First-principles data

Task: estimate the HSE06 on r2SCAN geometries result for a Ga atom (bonded to 5 O; to 4 O without the defect; 3.74 Å from the defect) at an O vacancy (charge +2; the missing O was bonded to 2 Ga and 1 Zn; nearest metals Zn at 2.0 Å, Ga at 2.2 Å, Ga at 2.9 Å, Zn at 3.3 Å and Ga at 3.5 Å) in amorphous oxide of Ga and Zn in the atomic ratio 1:1 (remark: such values missed their lab check; a learned potential made the glass).
Answer: ⁷¹Ga quadrupole coupling constant (C_Q) -18.5 MHz

Q: What does HSE06 on r2SCAN geometries give for a Ga atom (bonded to 5 O at 1.82 to 2.22 Å) in amorphous oxide of Ga and Zn in the atomic ratio 2:1 (sample 3, generated by quenching, no defect introduced) (remark: such values missed their lab check; a learned potential made the glass)?
A: The ⁷¹Ga quadrupole coupling constant (C_Q) is -19.6 MHz.

Task: estimate the HSE06 on r2SCAN geometries result for a Ga atom (bonded to 5 O at 1.87 to 1.98 Å) in a-In–Ga–Zn–O with cation ratio In:Ga:Zn = 2:1:3 (sample 3, generated by quenching, no defect introduced) (remark: such values missed their lab check; a learned potential made the glass).
Answer: ⁷¹Ga quadrupole coupling constant (C_Q) 11.5 MHz

Q: What does HSE06 on r2SCAN geometries give for a Ga atom (bonded to 4 O; to 5 O without the defect; 2.34 Å from the defect) at an O vacancy holding one H (charge -1; as H on metal; the missing O was bonded to 2 In and 2 Ga; nearest metals In at 1.8 Å, Ga at 2.0 Å, In at 2.1 Å, Ga at 2.5 Å and Ga at 3.7 Å) in amorphous oxide of In and Ga in the atomic ratio 1:2 (remark: such values missed their lab check; a learned potential made the glass; metals trap two of the electrons, and in HSE06 such forms are almost never as stable as charge +1)?
A: The ⁷¹Ga quadrupole coupling constant (C_Q) is 22.2 MHz.

Q: What does HSE06 on r2SCAN geometries give for a Ga atom (bonded to 4 O at 1.81 to 1.86 Å) in amorphous oxide of In and Ga in the atomic ratio 1:5 (sample 6, generated by quenching, no defect introduced) (remark: such values missed their lab check; a learned potential made the glass)?
A: The ⁷¹Ga quadrupole coupling constant (C_Q) is -17.6 MHz.

Task: estimate the HSE06 on r2SCAN geometries result for a Ga atom (bonded to 4 O at 1.83 to 1.86 Å) in a-In–Ga–Zn–O with cation ratio In:Ga:Zn = 4:1:1 (sample 7, generated by quenching, no defect introduced) (remark: such values missed their lab check; a learned potential made the glass).
Answer: ⁷¹Ga quadrupole coupling constant (C_Q) 7.0 MHz

Q: What does HSE06 on r2SCAN geometries give for a Ga atom (bonded to 4 O at 1.84 to 1.87 Å) in a-In–Ga–Zn–O with cation ratio In:Ga:Zn = 2:3:1 (sample 4, generated by quenching, no defect introduced) (remark: such values missed their lab check; a learned potential made the glass)?
A: The ⁷¹Ga quadrupole coupling constant (C_Q) is 8.2 MHz.

Task: estimate the r²SCAN result for a Ga atom (bonded to 4 O; 3.94 Å from the defect) (the higher in coupling of 2 such) at an O vacancy (charge +2; the missing O was bonded to 3 Ga; nearest metals Ga at 2.1 Å, Ga at 2.6 Å, Ga at 2.7 Å, Ga at 2.9 Å and Ga at 3.8 Å) in amorphous oxide of Ga and Zn in the atomic ratio 5:1 (remark: such values missed their lab check; a learned potential made the glass; includes a lasting rearrangement of the glass).
Answer: ⁷¹Ga quadrupole coupling constant (C_Q) 23.6 MHz and asymmetry parameter of the nuclear quadrupole interaction 0.34

Task: estimate the LAK on r2SCAN geometries result for a Ga atom (bonded to 4 O; 2.89 Å from the defect) at an O vacancy holding one H (charge +1; as H on metal; the missing O was bonded to 1 Ga and 2 Zn; nearest metals Zn at 1.7 Å, Zn at 1.8 Å, Ga at 2.9 Å, Zn at 3.0 Å and Zn at 3.5 Å) in amorphous oxide of Ga and Zn in the atomic ratio 1:5 (remark: such values missed their lab check; a learned potential made the glass).
Answer: ⁷¹Ga quadrupole coupling constant (C_Q) -13.6 MHz

Task: estimate the HSE06 on r2SCAN geometries result for a Ga atom (bonded to 5 O; 3.28 Å from the defect) at an O vacancy holding one H (charge -1; as H on metal; the missing O was bonded to 3 Ga; nearest metals Ga at 1.7 Å, Ga at 1.7 Å, Ga at 2.0 Å, Ga at 3.3 Å and Ga at 3.3 Å) in Ga<sub>2</sub>O<sub>3</sub> in the amorphous state (remark: such values missed their lab check; a learned potential made the glass; metals trap two of the electrons).
Answer: ⁷¹Ga quadrupole coupling constant (C_Q) -14.0 MHz

Task: estimate the LAK on r2SCAN geometries result for a Ga atom (bonded to 4 O; to 5 O without the defect; 2.50 Å from the defect) at interstitial H (charge +1; as a hydroxyl; nearest metals Ga at 2.5 Å, Ga at 2.5 Å, In at 2.8 Å, In at 2.8 Å and Ga at 3.2 Å) in InGaZnO<sub>4</sub> in the amorphous state (remark: such values missed their lab check; a learned potential made the glass; includes a lasting rearrangement of the glass).
Answer: ⁷¹Ga quadrupole coupling constant (C_Q) -14.8 MHz

Task: estimate the LAK on r2SCAN geometries result for a Ga atom (bonded to 4 O; 3.16 Å from the defect) at interstitial H (charge -1; as H on metal; nearest metals In at 1.8 Å, Zn at 1.9 Å, Zn at 2.5 Å, Zn at 3.0 Å and Zn at 3.0 Å) in a-In–Ga–Zn–O with cation ratio In:Ga:Zn = 1:3:6 (remark: such values missed their lab check; a learned potential made the glass; usually not the lowest form at this charge).
Answer: ⁷¹Ga quadrupole coupling constant (C_Q) -15.1 MHz

Q: What does HSE06 on r2SCAN geometries give for a Ga atom (bonded to 5 O at 1.85 to 2.06 Å) in amorphous Ga-Zn oxide (Ga:Zn = 1:2) (defect-free, quenched sample 5) (remark: such values missed their lab check; a learned potential made the glass)?
A: The ⁷¹Ga quadrupole coupling constant (C_Q) is 13.0 MHz.

Task: estimate the HSE06 on r2SCAN geometries result for a Ga atom (bonded to 5 O; 3.70 Å from the defect) at interstitial H (charge -1; as H on metal; nearest metals Ga at 1.8 Å, In at 1.9 Å, Ga at 2.8 Å, Ga at 3.0 Å and Zn at 3.2 Å) in a-In–Ga–Zn–O with cation ratio In:Ga:Zn = 1:4:1 (remark: such values missed their lab check; a learned potential made the glass; usually not the lowest form at this charge).
Answer: ⁷¹Ga quadrupole coupling constant (C_Q) -7.0 MHz